Simulation summary

- monoclinic rubidium hydrosulfide(110) (space group P2_1/m, No. 11): r²SCAN specific surface energy 0.12 J m⁻²
- monoclinic dinitrogen tetroxide(011): r²SCAN+rVV10 specific surface energy 0.14 J m⁻²
- trigonal In2NbTi3C2(0001) (space group P3m1, No. 156): r²SCAN specific surface energy 1.85 J m⁻²
- tetragonal ScGeO(101) (space group P4/nmm, No. 129): r²SCAN specific surface energy 0.87 J m⁻²
- HfVMo (space group Imma), (031) surface: r²SCAN specific surface energy 2.82 J m⁻²
- hexagonal Ti10Ge3As3(0001) (space group P-62m, No. 189): r²SCAN specific surface energy 1.63 J m⁻²
- trigonal HfScN(10-11) (space group P3m1, No. 156): PBEsol specific surface energy 1.65 J m⁻²
- MnP-type ZrTe (space group Pnma), (111) surface: r²SCAN specific surface energy 0.92 J m⁻²